Calculated properties

Crystal & Method & Remark & Standard deviation over sites of the Fermi level, counted upwards from the conduction band minimum, at which the ion takes two electrons and parts into a neutral O vacancy and a distant ion (charge +1) [eV] \\
\hline
F_O defect in a-In-Ga-Zn-O with a cation ratio of In:Ga:Zn = 1:1:2 & DD-PBE0 & a learned potential made the glass; not checked against measurements & 0.22 \\